Simulation summary

gaseous Ni(CO)3(PH3), name: tricarbonyl(phosphine)nickel by ωB97M-V//ωB97X-D3(BJ) => contribution of nickel 3d atomic orbitals to the molecular orbital that loses an electron on vertical ionization 68 %, contribution of carbon 2p atomic orbitals to the molecular orbital that loses an electron on vertical ionization 11 %, contribution of oxygen 2p atomic orbitals to the molecular orbital that loses an electron on vertical ionization 7 %, contribution of phosphorus 3p atomic orbitals to the molecular orbital that loses an electron on vertical ionization 7 %, r_rms (ionized orbital, vertical ionization) 1.4 angstrom
bulk tetragonal (P42/nmc) HfO2, clamped to the polar phase's lattice in its (100) plane, pseudocubic indices, fourfold axis in the plane along the polar phase's long axis by PBEsol on r²SCAN+rVV10 geometries (remark: not checked against measurements) => energy relative to the polar phase at that lattice 83 meV per formula unit
surface reaction MoCl4_ads → MoCl3_ads + Cl_ads on Mo(110) with 10.7 × 10¹⁴ cm⁻² of preadsorbed O, slab cell with a surface area of 1.12 nm² by harmonic transition-state theory on RPBE//rev-vdW-DF2 (remark: it may split as it lands; a ligand has nearly left the adsorbed molecule; the layer has a lower arrangement that the search missed; may be too fast, as any rise to the separated fragments isn't counted) => lg(k_fwd/s⁻¹) at 200 °C 11.9, lg(k_fwd/s⁻¹) at 300 °C 12.0, lg(k_fwd/s⁻¹) at 400 °C 12.1
the reaction MoO2Cl* → MoOCl* + O* on Si-terminated hexagonal MoSi2(10-11) by harmonic transition-state theory on optB88-vdW//rev-vdW-DF2 (remark: the same calculation in rev-vdW-DF2 missed its lab check on barriers; only an estimate, as no saddle converged) => lg(k_fwd/s⁻¹) at 200 °C 5.6, lg(k_fwd/s⁻¹) at 300 °C 6.8, lg(k_fwd/s⁻¹) at 400 °C 7.7, base-10 logarithm of the per-site reverse rate constant in s⁻¹ at 300 °C and unit coverages 6.8
zinc-blende InP, substitutional Cd impurity at the In site, N_defect = 1e20 cm^-3, charge state -1, free-carrier scattering omitted by HSE06 (partly with r²SCAN force constants) + T-matrix and Boltzmann transport (remark: the same calculation in r2SCAN missed its lab check on dopants that give free carriers; the defect's scattering is probably a little low) => average defect scattering rate of 0.5 THz phonons from the force-constant difference alone 0.0067 ns⁻¹, average defect scattering rate of 1 THz phonons from the force-constant difference alone 0.16 ns⁻¹, average defect scattering rate of 1.5 THz phonons from the force-constant difference alone 3.3 ns⁻¹, average defect scattering rate of 2 THz phonons from the force-constant difference alone 26 ns⁻¹, average defect scattering rate of 3 THz phonons from the force-constant difference alone 25 ns⁻¹
bare Ru(0001), reaction Ru(PhEt)(Et-chd) → Ru(PhEt)* + Et-chd* (Ru(PhEt)(Et-chd) = (1-ethyl-1,4-cyclohexadiene)(ethylbenzene)ruthenium) at a full inhibitor layer of acetic acid (bound by AcOH → C2H3O2* + ½ H2; 7.6 per nm²), less one molecule per cell,, 1.57 nm² cell, gas at 10 Pa by transition-state theory on r²SCAN+rVV10 (remark: not checked against measurements; a surface atom is drawn up, over an unknown barrier; from a constrained structure, not a true saddle; the final products' energy is unknown; with estimated vibrations) => lg(r_net / s⁻¹) per site, competing pathways excluded, T = 150 °C -84.1, lg(r_net / s⁻¹) per site, competing pathways excluded, T = 250 °C -68.1, lg(r_net / s⁻¹) per site, competing pathways excluded, T = 350 °C -57.1
gaseous SnH2(PMe3), name: dihydrido(trimethylphosphine)tin by ωB97M-V without VV10//ωB97X-D3(BJ) => magnitude of the dipole moment 5.34 D
Ge-doped wurtzite Al0.67Sc0.33N with Ge on 6.25% of cation sites and charge-compensating vacancies on 2.08% of cation sites, zero external stress, single Al28Sc16Ge3N48 SQS cell, lowest-lying free (unconstrained) switching path found, 48-f.u. cell by HSE06 on r²SCAN+rVV10 geometries (remark: not checked against measurements) => ferroelectric switching energy barrier 62.3 meV per formula unit